polar o-ZrO2 co-doped on the cation sublattice with La (6.25%) and Nb (6.25%), (001) epitaxial film, biaxial strain of 0%, alloy modelled by one Zr28La2Nb2O64 SQS, spatially uniform switching by oxygen transit through the metal planes, via Pbcm by r2SCAN+rVV10 → mean travel of the anions relative to the cations 0.725 Å, effective charge of an anion over its travel -2.01 e